{"compound": "ordered Hf0.5Zr0.5O2", "space_group": "Pc", "system": "(Si_Hf–C_O) defect complex, an ordered alloy, in its lowest form at each charge", "method": "DFT-HSE06", "remark": "not checked against measurements", "formation energy change ΔE_form at the VBM for defect charge +2 and a -1.5% hydrostatic change in cell volume [meV]": -50, "formation energy change ΔE_form at the VBM for defect charge +2 and a +1.5% hydrostatic change in cell volume [meV]": 15, "E_form(ε_biax = -2%) − E_form(ε_biax = 0), (001) plane, q = +2, E_F = E_V [meV]": -340, "strain-induced shift in formation energy for charge state q = +2 with E_F at the valence band maximum, uniaxial stress along [100], ε = -1% [meV]": 9, "strain-induced shift in formation energy for charge state q = +2 with E_F at the valence band maximum, uniaxial stress along [100], ε = +1% [meV]": -28}
{"compound": "Si(100)-2×1 surface with one NH2 and one H per dimer and all NH2 groups aligned on one side of the row", "system": "reaction N-H* + MgCp2 → N-Mg(C5H5)* + CpH (first ligand exchange), 1.18 nm² cell", "method": "r2SCAN+rVV10", "remark": "not checked against measurements", "overall reaction energy ΔE (isolated reactants → isolated products) [eV]": -0.04, "energy change on going from infinitely separated reactants to surface-bound products, before any desorb [eV]": -0.43, "E_des of the gas-phase product [eV]": 0.39}
{"compound": "the reaction CHNH2* → NH2* + CH* on Si-terminated HfSi(210) (axes b < c < a)", "method": "rev-vdW-DF2", "remark": "not checked against measurements", "reaction energy E_rxn, non-interacting separate adsorbates [eV]": -0.30}
{"compound": "regular Si-Si bond near the interface of SiO2 on relaxed Si0.25Ge0.75(001)", "system": "0.7 Å into the Si0.25Ge0.75 from interface 2, total charge +1, reaction: Si-H-Si → Si-Si + H on a nearby anion", "method": "DFT-r2SCAN", "remark": "one path at one site in one model; the products have a lower arrangement; only H's modes are counted; not checked against measurements", "ΔZPE of the forward barrier for H [eV]": -0.077, "zero-point energy of the transition state minus that of the reactant state, with deuterium [eV]": -0.055, "ΔZPE‡_rev (H) [eV]": -0.174, "zero-point shift of the backward barrier, ²H [eV]": -0.123, "reaction ZPE change, products minus reactants, with ¹H [eV]": 0.096, "reaction-energy shift from zero-point motion for ²H [eV]": 0.068}
{"compound": "a-InGaZnO4", "system": "In atom (bonded to 6 O at 2.07 to 2.32 Å), defect-free, quenched sample 4", "method": "HSE06 on r2SCAN geometries", "remark": "such values missed their lab check, which had only other elements; a learned potential made the glass", "QCC C_Q for In-115 [MHz]": -213}
{"compound": "N-doped amorphous In-Zn-O (one N_O, In:Zn = 1:3)", "system": "at an O site originally bonded to Zn at 1.93 Å, Zn at 2.02 Å, Zn at 2.03 Å, In at 2.11 Å", "method": "DD-PBE0", "remark": "a learned potential made the glass; not checked against measurements, and a related check on crystals missed; a single hole may be bound too weakly; one site in one model", "effective Hubbard correlation energy U of the defect [eV]": -0.13}
{"compound": "gas-phase oxidative addition Ru(C2H5)Cp(CO) + SiH4 → RuH(C2H5)(SiH3)Cp(CO)", "method": "transition-state theory with Eckart tunneling on PW6B95-D3(BJ)//ωB97X-D3(BJ)", "remark": "the same calculation in ωB97M-V missed its lab check on rates; part of the path wasn't followed, so the barrier may be higher; may be far slower at low pressure", "log10(k_∞/cm³ molecule⁻¹ s⁻¹) at 100 °C": -19.0, "log10(k_∞/cm³ molecule⁻¹ s⁻¹) at 200 °C": -17.5, "log10(k_∞/cm³ molecule⁻¹ s⁻¹) at 300 °C": -16.6, "log10(k_∞/cm³ molecule⁻¹ s⁻¹) at 400 °C": -15.9}
{"compound": "perovskite cell of 4 SrTiO3 units with 3 of its strontium atoms replaced by barium", "system": "lowest arrangement found, (111) film clamped to the lattice of SrRuO3, space group Pm, pseudocubic axes a ≤ b ≤ c", "method": "PBEsol on r2SCAN+rVV10 geometries", "remark": "this method missed its lab check; for one orientation of the dopants", "ion-clamped dielectric constant in the a direction": 6.24, "relative permittivity at optical frequencies for E ∥ b": 6.21, "high-frequency relative permittivity parallel to the c axis": 6.21}
{"compound": "the gas-phase reaction ZrCl4(thf) → ZrCl4 + THF", "system": "thf: tetrahydrofuran", "method": "ωB97M(2)//PBE0-D3(BJ)", "remark": "not checked against measurements", "bond dissociation energy at 298 K (as an enthalpy) [kJ/mol]": 92.7}
{"compound": "amorphous SiO2 with 4.1 OH/nm²", "system": "reaction O-[C3H9Si]* + Mo(NMe2)4 → O-Mo(NMe2)3* + [C3H9Si]NMe2 (Mo(NMe2)4 = tetrakis(dimethylamido)molybdenum) at a full inhibitor layer of (dimethylamino)trimethylsilane (bound by SiMe3(NMe2) + H* → SiC3H9* + C2H7N; 2.8 per nm²), less one molecule per cell,, 1.45 nm² cell", "method": "r2SCAN+rVV10", "remark": "not checked against measurements; one patch of a glass that a learned potential made; the separated products may be too high; the slab has a lower form", "overall reaction energy, separated reactants to separated products [eV]": 0.33}
{"compound": "free-standing SnO2(101) thin film (rutile, P42/mnm, 6 cation layers)", "system": "at -2% biaxial strain, bare", "method": "r2SCAN+rVV10", "remark": "not checked against measurements", "in-plane stress along the 4.65 Å cell edge in the bulk crystal at the same strain (tensile positive) [GPa]": -6.34, "normal stress in the film plane at 90° to the 4.65 Å cell edge for bulk material under identical strain (compression negative) [GPa]": -7.95, "magnitude of the in-plane shearing stress parallel to the cell's 4.65 Å side in a bulk crystal under identical strain [GPa]": 0.00, "surface stress f along the 4.65 Å cell axis (f > 0 for tension) [N/m]": 3.53, "surface stress f_⊥ (perpendicular to the 4.65 Å cell edge, positive for tension) [N/m]": 3.54, "absolute shear surface stress along the 4.65 Å lattice vector [N/m]": 0.00}
{"compound": "bare CoSi2(111), ending in a Si-Co-Si trilayer", "system": "C atom (in C2H8NSi; bonded to 3 H and N; one of 2 alike) of reacted SiH3(NMe2) (split into C2H8NSi (on Co and Si) and H (on Co and Si)), coverage 0.91 per nm²", "method": "r2SCAN on r2SCAN+rVV10 geometries", "remark": "other products may be lower", "ground-state Bader charge of C [e]": 0.24, "Q_Bader of C (final state, incl. core-hole charge) [e]": -0.80, "change in adsorbate Bader electron population from the ground state to the core-hole state (overestimates electron transfer)": 0.46}